compound  space group  system  functional  remark  result
Ba1 O1 Sr1 Te1  P4/nmm  -  r2SCAN with spin–orbit coupling  -  intrinsic electrical conductivity in the a direction divided by the relaxation time at 900 K 0.00012 ×10¹⁸ per Ω m s; σc/τ (undoped, 900 K) 7.1e-05 ×10¹⁸ per Ω m s
Cu1 Ni5 Rh2  I4/mmm  -  r2SCAN with spin–orbit coupling  -  orbital moment of Rh for c-axis magnetisation 0.063 μ_B; μ_orb of Rh (spins ∥ a) 0.066 μ_B
N1 O1 S2 Y3  C2/m  substitutional phosphorus on the sulfur site (P_S), Wyckoff position 4i (0.36, 0, 0.53), at the chemical potential limit that most favours the defect  r2SCAN with HSE06 band edges  -  defect formation enthalpy with the Fermi energy at midgap 1.42 eV
C1 Se2 Ta2  P-3m1  -  r2SCAN+rVV10  -  stiffness coefficient c44 20.1 GPa; stiffness coefficient c14 -0.3 GPa
Pt3Cu4Au2  C2/m  -  r2SCAN meta-GGA  -  Au-site Vzz 13.4 ×10²¹ V/m²; electric field gradient asymmetry η at the gold nucleus 0.11; size of the Au NMR quadrupolar coupling CQ 178 MHz; Au NQR frequency ν_NQR (highest line) 89.1 MHz
Fd-3m Bi2Ru2O7(110) on P-4m2 InGaAs2(100) [zincblende (110)]  -  -  r2SCAN+rVV10  -  interfacial dipole -0.12 eV
FeV2Se4  Cm  -  r2SCAN with spin–orbit coupling  -  iron orbital moment m_orb for the [0.16 0 1] spin direction 0.067 μ_B; μ_orb of Fe (spins ∥ b) 0.070 μ_B
Ag1 Au1 Sr4  P4/mmm  -  r2SCAN meta-GGA  -  spin polarisation at the Fermi level 4 %
Cr1 Ga2 Ni9  P4/mmm  -  r2SCAN with spin–orbit coupling  -  magnetocrystalline anisotropy coefficient -0.021 MJ/m³; magnetocrystalline energy -0.017 meV per magnetic atom
Ag2 Cl8 Cu1 Rb3  C2/m  -  r2SCAN+U+rVV10  -  mean Bader atomic volume of rubidium 27.9 Å^3; mean Bader atomic volume of silver 22.4 Å^3; mean Bader atomic volume of copper 11.0 Å^3; mean Bader atomic volume of chlorine 30.8 Å^3
Au1 K1 P1 Te3  C2/m  197Au Mössbauer spectrum  r2SCAN+rVV10  -  Au quadrupole splitting -5.12 mm/s; Au-site Vzz -48.3 ×10²¹ V/m²; electric field gradient asymmetry η at the gold nucleus 0.05
Ca4 O1 P1 Sb1  I4mm  -  r2SCAN with spin–orbit coupling  -  relaxation-time-normalized electrical conductivity of the undoped crystal at 600 K 4.7e-06 ×10¹⁸ per Ω m s
Co1 Pt1 Sc2  P4/mmm  -  r2SCAN meta-GGA  -  Pt-site Vzz 16.1 ×10²¹ V/m²; electric field gradient asymmetry η at the platinum nucleus 0.00
RbYS2  R-3m  Gd on Y's site, in the growth that favours it most  r2SCAN+rVV10 with HSE06 band edges  -  defect formation enthalpy with the Fermi energy at midgap 0.05 eV
Au6 Mg1 Zn12  R-3  197Au Mössbauer spectrum  r2SCAN meta-GGA  -  Au quadrupole splitting 1.36 mm/s; Au-site Vzz 12.1 ×10²¹ V/m²; electric field gradient asymmetry η at the gold nucleus 0.60
Ba2 O6 Pd1 Sc1  Fm-3m  -  r2SCAN meta-GGA  -  spin wave stiffness D 633 meV Å²; exchange stiffness constant 1.9 pJ/m
O10 Si3 Sr1 Y2  P-1  substitutional vanadium on the yttrium site, on the 2i (0.34, 0.24, 0.69) site  r2SCAN with HSE06 band edges  -  (2+/+) defect level above the top of the valence band 1.46 eV; (2+/+) defect level below the bottom of the conduction band 5.35 eV; (+/0) defect level above the top of the valence band 2.57 eV; (+/0) defect level below the bottom of the conduction band 4.25 eV; (0/-) defect level above the top of the valence band 4.53 eV; (0/-) defect level below the bottom of the conduction band 2.28 eV
Co1 Ir1 V1  P6_3/mmc  -  r2SCAN with spin–orbit coupling  -  magnetocrystalline anisotropy coefficient 16.6 MJ/m³; magnetocrystalline energy 1.9 meV per magnetic atom
Ba2 O6 Ru1 Sn1  Fm-3m  -  r2SCAN meta-GGA  -  Néel temperature 22 K; Curie–Weiss temperature -54 K
CdS (cadmium monosulfide)  P6_3mc  holes  HSE06 with spin–orbit coupling  -  Seebeck coefficient (1e+18 cm⁻³ doping, 900 K) 729 μV/K; Seebeck coefficient (1e+19 cm⁻³ doping, 900 K) 531 μV/K; Seebeck coefficient (1e+20 cm⁻³ doping, 900 K) 335 μV/K
marcasite-type iron diselenide  Pnnm  -  HSE06 with spin–orbit coupling  -  intrinsic electron or hole concentration at 900 K 6.2e+15 cm⁻³
Cu1 La1 Sn1  P6_3/mmc  -  HSE06 with spin–orbit coupling  -  Seebeck coefficient S (undoped, DOS scattering, 300 K) 4 μV/K
Ag1 Y4  I4/mmm  -  r2SCAN meta-GGA  -  Ag-site Vzz -0.92 ×10²¹ V/m²; electric field gradient asymmetry η at the silver nucleus 0.32
Ba3AlO4  Pnma  -  HSE06 hybrid DFT  -  calculated band gap 1.37 eV
Zn4InGaO7  P63/mmc  electrons  r2SCAN with spin–orbit coupling  -  Seebeck coefficient (1e+20 cm⁻³ doping, 300 K) -34 μV/K
Sc2CoZn  Cmcm  -  r2SCAN meta-GGA  -  Curie point 322 K; total magnon bandwidth W_mag 333 meV
cubic PbS(110)/tetragonal MnF2(100) junction  -  -  r2SCAN+rVV10 with HSE06 band edges  this method missed its lab check  conduction band lineup (PbS measured from MnF2) -2.90 eV
B2 Ta2 W1  P4/mbm  -  r2SCAN meta-GGA  -  ħω of the lowest plasmon 22.96 eV; width of the hyperbolic frequency range 0.00 eV
MgNi2O4  C2/m  -  r2SCAN+U  -  mh* (∥ b) 1.8 m_0; mh at 3° to the (100) plane normal 1.8 m_0; effective hole mass along a direction tilted 3° from the c axis 3.2 m_0
Na2 Se4 Sn1 U1  P2/m  -  r2SCAN+rVV10  -  convex hull distance ΔE_hull 25 meV/atom
Au1 Pd5 Te1  P4/mmm  -  r2SCAN meta-GGA  -  Au-site Vzz 0.98 ×10²¹ V/m²; electric field gradient asymmetry η at the gold nucleus 0.00; size of the Au NMR quadrupolar coupling CQ 12.9 MHz; Au NQR frequency ν_NQR (highest line) 6.46 MHz
Ag1 F6 K2 Rb1  P2_1/c  -  r2SCAN meta-GGA  -  convex hull distance ΔE_hull 20 meV/atom